DFT results

formula & space group & system & theory & remark & result \\
\hline
orthorhombic ordered Cd$_{0.75}$Mg$_{0.25}$S$_{0.75}$Se$_{0.25}$ & Pmm2, #25 & - & DFT-LDA & - & computed band gap 1.3 eV \\
monoclinic GdCoB$_{2}$ (gadolinium cobalt boride) & Cc, #9 & - & BEEF-vdW & - & computed band gap 0.0 eV \\
tetragonal MgPt$_{2}$Al intermetallic & I4/mmm, #139 & (100) slab, 6.1 Å thick & HSE06 hybrid DFT & - & density of states within about 0.2 eV of the Fermi level 0.330 states/eV per atom \\
1T-titanium disulphide & - & substitutional Zn impurity at the Ti site, 1/9 substitution & HSE06 hybrid DFT & doubtful: it includes the strain energy of another functional's geometry & substitution energy 5.5 eV \\
Mo2PtAl9 & R3 & neutral Al-on-Mo antisite (next to 9 Al and 3 Pt), 48-atom cell, from the pure elements & r2SCAN+D3(BJ)-ATM & - & defect formation energy -0.8 eV \\
TiAuIn2 & P4/mmm & neutral In-on-Au antisite, 32-atom cell, from the pure elements & HSE06 hybrid DFT & doubtful: it includes the strain energy of another functional's geometry & defect formation energy 0.5 eV \\
scheelite-type CaMoO4 & I41/a & Ga substituting for Ca, 1 in 4 & DFT (PBEsol) & doubtful: differences from other cells or methods may come from unequal k-meshes, smearings or other settings & largest spin moment on one atom 0.151 μB \\
GeSi13C2 & Cm & neutral Si vacancy (site 4 of 10), 32-atom cell & HSE06 hybrid DFT & doubtful: a label or description may not fit the structure that was computed & density of states within about 0.4 eV of the Fermi level 0.092 states/eV per atom \\
hexagonal GaAl$_{5}$ intermetallic & P$\bar{6}$m2, #187 & - & HSE06 hybrid DFT & - & computed band gap 0.0 eV \\
TiNbZn4 & F-43m & neutral Ti-on-Zn antisite, 24-atom cell, from the pure elements & GAM & doubtful: it includes the strain energy of another functional's geometry & defect formation energy 0.8 eV \\
rhombohedral Ti$_{2}$Ir$_{3}$Sn$_{2}$ intermetallic & R3m, #160 & (11$\bar{2}$0) slab, 8.8 Å thick & r2SCAN meta-GGA & - & mean distance to the nearest neighbour 2.581 Å; distance between the film's outermost nuclei 7.270 Å; shortest distance between two atoms 2.458 Å \\
alpha-yttrium dicarbide(001) & - & 15.4 Å thick & DFT-LDA & doubtful: it includes the strain energy of another functional's geometry & surface energy 1.3 J/m² \\
orthorhombic ordered InP$_{0.25}$As$_{0.75}$(110) & Pmn2$_{1}$, #31 & 8.3 Å thick & HSE06 hybrid DFT & - & electron affinity 3.9 eV \\
beta-plumbic oxide(100) & P4$_{2}$/mnm, #136 & 7.5 Å thick & DFT (PBEsol) & - & computed smallest direct gap 0.680 eV \\
BaTeS3 & Pnma & (001) surface, 16.5 Å film & r2SCAN meta-GGA & - & ionization potential 5.1 eV \\
orthorhombic Au$_{6}$Ag$_{5}$Cu intermetallic & Immm, #71 & (001) slab, 12.1 Å thick & PET-OMAD-S (machine-learned potential) & - & surface energy 1.2 J/m² \\